First-principles data

gas-phase elimination of an atomic chlorine anion from TaF2Cl2⁻ to leave TaF2Cl / ωB97M-V//ωB97X-D3(BJ) (remark: not checked against measurements) / fragmentation energy at 0 K: 2.61 eV
gas-phase elimination of an atomic chlorine anion from MnCl(CO)4⁻ to leave Mn(CO)4 / ωB97M-V//ωB97X-D3(BJ) (remark: not checked against measurements; a ground state's spin is unsure) / fragmentation energy at 0 K: 2.55 eV
the gas-phase dissociation Te(iPr)F⁻ → TeF + iPr⁻ / ωB97M-V//ωB97X-D3(BJ) (remark: not checked against measurements) / fragmentation energy at 0 K: 3.41 eV
the gas-phase dissociation HCO⁻ → CO + H⁻ / ωB97M-V//ωB97X-D3(BJ) (remark: not checked against measurements) / fragmentation energy at 0 K: 0.20 eV
unimolecular decomposition ReO3Br⁻ → Br + ReO3⁻ in vacuum / ωB97M-V//ωB97X-D3(BJ) (remark: not checked against measurements) / fragmentation energy at 0 K: 1.92 eV
gas-phase dissociation CH2NMe2⁻ → CH3N(CH)CH3 + H⁻, parent molecule: dimethylaminomethyl radical / ωB97M-V//ωB97X-D3(BJ) (remark: not checked against measurements; the ion is at best metastable) / fragmentation energy at 0 K: 1.88 eV
gas-phase elimination of an atomic bromine anion from CFClBr2⁻ to leave CFClBr / ωB97M-V//ωB97X-D3(BJ) (remark: not checked against measurements) / fragmentation energy at 0 K: 0.52 eV
dissociation of gaseous ZrCl3(NC4H8)⁻ into ZrCl3⁻ and NC4H8, ligand: pyrrolidino / ωB97M-V//ωB97X-D3(BJ) (remark: not checked against measurements; a ground state's spin is unsure) / fragmentation energy at 0 K: 3.45 eV
the gas-phase dissociation BCpCl2⁻ → BCl2 + Cp⁻ / ωB97M-V//ωB97X-D3(BJ) (remark: not checked against measurements) / fragmentation energy at 0 K: 2.73 eV
gas-phase I-loss channel [C2F5I]⁺ → [C2F5]⁺ + I, parent molecule: pentafluoroiodoethane / ωB97M-V//ωB97X-D3(BJ) (remark: not checked against measurements) / fragmentation energy at 0 K: 1.20 eV
gas-phase O-loss channel [OsO2F]⁺ → [OsOF]⁺ + O / ωB97M-V//ωB97X-D3(BJ) (remark: not checked against measurements; a ground state's spin is unsure; spin-contaminated) / fragmentation energy at 0 K: 5.09 eV
the gas-phase dissociation C2H5I⁺ → CH2ICH2⁺ (rearranged) + H, parent molecule: iodoethane / ωB97M-V//ωB97X-D3(BJ) (remark: not checked against measurements) / fragmentation energy at 0 K: 2.26 eV
VH3 + O⁺ dissociation channel of the isolated, rearranged V(O)H3⁺ ion / ωB97M-V//ωB97X-D3(BJ) (remark: not checked against measurements; unsure, as CCSD(T) disagrees; spin-contaminated; lacks the spin-orbit correction) / fragmentation energy at 0 K: 12.53 eV
the gas-phase dissociation Cr(PF3)3⁻ → Cr(PF3)2⁻ + PF3 / ωB97M-V//ωB97X-D3(BJ) (remark: not checked against measurements; a ground state's spin is unsure) / fragmentation energy at 0 K: 1.34 eV
unimolecular decomposition CoHCl2⁻ → Cl + CoHCl⁻ in vacuum / ωB97M-V//ωB97X-D3(BJ) (remark: not checked against measurements) / fragmentation energy at 0 K: 3.95 eV
the gas-phase dissociation (COF)2⁻ → FCO⁻ (much stretched) + FCO, parent molecule: oxalyl fluoride / ωB97M-V//ωB97X-D3(BJ) (remark: not checked against measurements) / fragmentation energy at 0 K: 2.80 eV
the gas-phase dissociation HfCp2(OMe)2⁺ → HfCp2(OMe) + OCH3⁺ (rearranged) / ωB97M-V//ωB97X-D3(BJ) (remark: not checked against measurements) / fragmentation energy at 0 K: 3.86 eV
gas-phase dissociation GaCpMe⁻ (rearranged) → GaMe + Cp⁻ / ωB97M-V//ωB97X-D3(BJ) (remark: not checked against measurements) / fragmentation energy at 0 K: 1.06 eV
gas-phase dissociation Ta(NtBu)(NEtMe)2⁺ (rearranged) → Ta(NEtMe)2 + NtBu⁺ (rearranged) / ωB97M-V//ωB97X-D3(BJ) (remark: not checked against measurements) / fragmentation energy at 0 K: 6.13 eV
gas-phase dissociation Pt(OAc)2⁺ → Pt(OAc) + OAc⁺ (rearranged) / ωB97M-V//ωB97X-D3(BJ) (remark: not checked against measurements) / fragmentation energy at 0 K: 3.57 eV
gas-phase dissociation Rh(acac)(C2H4)2⁻ → Rh(C2H4)2⁻ + acac, acac: acetylacetonato / ωB97M-V//ωB97X-D3(BJ) (remark: not checked against measurements) / fragmentation energy at 0 K: 3.07 eV
gas-phase dissociation Nb(NtBu)H⁺ → Nb(NtBu) + H⁺ / ωB97M-V//ωB97X-D3(BJ) (remark: not checked against measurements) / fragmentation energy at 0 K: 9.83 eV
gas-phase dissociation c-C5F10⁺ → C5F9⁺ (SMILES F[C]1C(F)(F)C(F)(F)C(F)(F)C1(F)F) + F, parent molecule: decafluorocyclopentane / ωB97M-V//ωB97X-D3(BJ) (remark: not checked against measurements) / fragmentation energy at 0 K: 3.08 eV
the gas-phase dissociation SiH3CH2SiH2Me⁺ → CH3SiH2CH2SiH2⁺ (rearranged) + H, parent molecule: 1,3-disilabutane / ωB97M-V//ωB97X-D3(BJ) (remark: not checked against measurements) / fragmentation energy at 0 K: 0.47 eV
gas-phase elimination of an atomic chlorine anion from OsO2Cl⁻ to leave OsO2 / ωB97M-V//ωB97X-D3(BJ) (remark: not checked against measurements) / fragmentation energy at 0 K: 3.38 eV
gas-phase dissociation ScCl3(NHMe2)⁺ (in loosely held pieces) → ScCl2(NHMe2) + Cl⁺ / ωB97M-V//ωB97X-D3(BJ) (remark: not checked against measurements) / fragmentation energy at 0 K: 8.80 eV
gas-phase dissociation TiH(NHMe)3⁻ → TiH(NHMe)2⁻ + NHMe / ωB97M-V//ωB97X-D3(BJ) (remark: not checked against measurements) / fragmentation energy at 0 K: 3.73 eV
gas-phase dissociation InMe2(CH2SiMe3)⁺ → InMe(CH2SiMe3)⁺ + CH3 / ωB97M-V//ωB97X-D3(BJ) (remark: not checked against measurements) / fragmentation energy at 0 K: 0.64 eV
the gas-phase dissociation HCl⁻ (in loosely held pieces) → Cl⁻ + H / ωB97M-V//ωB97X-D3(BJ) (remark: not checked against measurements; the ion is at best metastable) / fragmentation energy at 0 K: 0.19 eV
C⁻ + F dissociation channel of gas-phase CF⁻ / ωB97M-V//ωB97X-D3(BJ) (remark: not checked against measurements) / fragmentation energy at 0 K: 4.87 eV
gas-phase dissociation BH(OEt)⁺ → B(OEt)⁺ + H / ωB97M-V//ωB97X-D3(BJ) (remark: not checked against measurements) / fragmentation energy at 0 K: 5.05 eV
gas-phase dissociation SiMe(OH)3⁺ → Si(OH)3⁺ + CH3 / ωB97M-V//ωB97X-D3(BJ) (remark: not checked against measurements) / fragmentation energy at 0 K: 0.88 eV